DFT results

| Formula | Case | Method | Remark | Result |
|---|---|---|---|---|
| five-coordinate site of GaF3(01-12) | ligand transfer F* + AlH(CH3)2 → H* + AlF(CH3)2, which hands H to a top Ga atom (originally bonded to 5 F), simulation cell with a 2.01 nm² cross-section parallel to the surface | r2SCAN+rVV10 | this method missed its lab check on barriers; a barrierless path may exist; a higher saddle may lie on the way; a lower path may exist; the saddle covers only a later part of the step; the saddle covers only part of the step; the saddle may be that of another motion | backward barrier from the adsorbed product state 0.45 eV |
| single-silanol-terminated (101) surface of α-cristobalite SiO2 with a hydroxyl density of 4.9 nm⁻² | etch step (*O)SnF3 + HF(g) + H2O(g) → *OH + H2O(g) + SnF4(g) (HF breaking the last Sn-O back bond, with H2O as the proton's relay; once the site has reacted with 2 HF; Sn in place of the reacting Si atom; the site also has a dative bond to *OH), computational cell spanning 1.63 nm² in the surface plane | rev-vdW-DF2//r2SCAN+rVV10 | r2SCAN+rVV10 missed its lab check on barriers; a barrierless path may exist; a higher saddle may lie on the way; other bonds change too; the saddle covers only a later part of the step; the saddle covers only part of the step | backward barrier from the surface-bound products 0.64 eV |
| Si dangling bond (backed by one Ge, one O and one Si) near the interface of HfO2/SiO2 on Si0.75Ge0.25(001) strained to Si | 0.6 Å into the Si0.75Ge0.25 from interface 1, the upper (001) face of Si0.75Ge0.25 against SiO2, total charge +1, reaction: Si-H → H in one of that atom's back bonds | DFT (r2SCAN) | one path at one site in one model; the end is hardly a minimum; the same calculation in HSE06 missed its lab check | back-reaction barrier, Eb,rev 0.00 eV |
| threefold-coordinated Ga with a dangling bond, bonded to two As and one O, near the interface of Al2O3 on the Ga-terminated GaAs(001) surface | 0.8 Å into the GaAs from interface 1, the upper cation-terminated (001) face of GaAs against Al2O3, total charge 0, reaction: among the atoms of Ga-H + HF, a step that breaks Ga-H, Al-O, Al-O, O-Al and F-H and forms Ga-O, O-Al, O-Al, Al-F, Al-F, Al-O, Al-O and H-H | HISS | one path at one site in one model; a more direct path may be much lower; a doubtful saddle; no saddle lies above both ends; the products have a lower arrangement; not checked against measurements | back-reaction barrier, Eb,rev 1.19 eV |